DFT results

When Co on Zr's site in monoclinic ZrO2 (P21/c) (in its lowest form at each charge) is calculated with HSE06 (remark: the supercell may bias an open shell's anisotropy; not checked against measurements), the defect level E(0/-1) − Ev, hydrostatic strain with ΔV/V₀ = -1.5% is 0.877 eV, the defect level E(0/-1) − Ev, hydrostatic strain with ΔV/V₀ = +1.5% is 0.910 eV, the ε(0/-1) − E_VBM at -2% biaxial (001) strain is 0.974 eV, the ε(0/-1) − E_VBM at +2% biaxial (001) strain is 0.830 eV, the ε(0/-1) − E_VBM under [100] uniaxial stress at -1% strain is 0.902 eV and the ε(0/-1) − E_VBM under [100] uniaxial stress at +1% strain is 0.878 eV.

When nitrogen substituting for oxygen complexed with an oxygen-site vacancy (N_O–V_O) in monoclinic IGZO (InGaZnO4) (P2/m, no. 10) (ordered cations, ground-state configuration in each charge state) is calculated with HSE06 (remark: its two charges lie on unlike sites or axes; not checked against measurements), the defect level E(+1/-1) − Ev, hydrostatic strain with ΔV/V₀ = -1.5% is 2.835 eV, the defect level E(+1/-1) − Ev, hydrostatic strain with ΔV/V₀ = +1.5% is 2.939 eV, the ε(+1/-1) − E_VBM at -2% biaxial (001) strain is 2.734 eV, the ε(+1/-1) − E_VBM under [100] uniaxial stress at -1% strain is 2.842 eV and the ε(+1/-1) − E_VBM under [100] uniaxial stress at +1% strain is 2.936 eV.

When sodium substituting for magnesium complexed with an oxygen-site vacancy (Na_Mg–V_O) in periclase (magnesium oxide) (ground-state structure at each charge state q) is calculated with HSE06 (remark: the supercell may bias an open shell's anisotropy; not checked against measurements), the defect level E(0/-1) − Ev, hydrostatic strain with ΔV/V₀ = -1.5% is 4.450 eV, the defect level E(0/-1) − Ev, hydrostatic strain with ΔV/V₀ = +1.5% is 4.404 eV, the ε(0/-1) − E_VBM at -2% (001) biaxial strain, lowest-energy orientation is 4.424 eV, the ε(0/-1) − E_VBM at +2% (001) biaxial strain, lowest-energy orientation is 4.377 eV, the ε(0/-1) − E_VBM for the lowest-energy orientation under [110] uniaxial stress at -1% strain is 4.408 eV and the ε(0/-1) − E_VBM for the lowest-energy orientation under [110] uniaxial stress at +1% strain is 4.379 eV.

We ran HSE06 on magnesium substituting for aluminum (Mg_Al) in sapphire (alumina) (ground-state structure at each charge state q) (remark: the supercell may bias an open shell's anisotropy; not checked against measurements) and found that its defect level E(+1/0) − Ev, hydrostatic strain with ΔV/V₀ = -1.5% is 0.242 eV, its defect level E(+1/0) − Ev, hydrostatic strain with ΔV/V₀ = +1.5% is 0.324 eV, its ε(+1/0) − E_VBM at +2% biaxial (001) strain is 0.221 eV, its ε(+1/0) − E_VBM for the lowest-energy orientation under [100] uniaxial stress at -1% strain is 0.276 eV and its ε(+1/0) − E_VBM for the lowest-energy orientation under [100] uniaxial stress at +1% strain is 0.274 eV.